Calculations on MnCo7 (P4/mmm) with PET-OMat-S (machine-learned potential) yield a ΔHf of 0.0 eV/atom.
With PBE+rVV10L, we obtain for WMoSe2Te2 (P3m1) a ΔHf of -0.4 eV/atom.
Calculations on an isolated sheet of PtTaVS6 with GGA-PBEsol (remark: doubtful: it includes the strain energy of another functional's geometry) yield a ΔHf of -0.7 eV/atom.
With rVV10, we obtain for ordered Sn0.5Ge0.5O (P4mm) a ΔHf of -1.3 eV/atom.
With GGA-PBE, we obtain for BaSrRu2O6 (Amm2) a ΔHf of -1.7 eV/atom.
With r²SCAN, we obtain for Pd2Ir2GeSi (P-6m2) a ΔHf of -0.1 eV/atom.
Calculations on Ti2SiO (Cmmm) with MACE-MPA-0 (machine-learned potential) (remark: doubtful: it relaxed to a cell whose proportions differ from the given one's by over 8%) yield a ΔHf of -1.2 eV/atom.
With GGA-PBE, we obtain for L12 Pt3Zn (Pm-3m) a ΔHf of -0.3 eV/atom.
Experimentally, Cd3P2 (P42/nmc) has a formation enthalpy of -113 kJ/mol, or -0.23425 eV/atom (298 K). Calculations on Cd3P2 (Ia-3) with PET-OMat-S (machine-learned potential) yield a ΔHf of 0.0 eV/atom.
With GGA-PBE, we obtain for CaNiPI (R3m) a ΔHf of -0.8 eV/atom.
Calculations on Hg4SSeTe2 (P2/m) with MACE-MPA-0 (machine-learned potential) yield a ΔHf of 0.0 eV/atom.
With PET-OMat-S (machine-learned potential), we obtain for Ge6S3Se2Te (P2/m) a ΔHf of -0.1 eV/atom.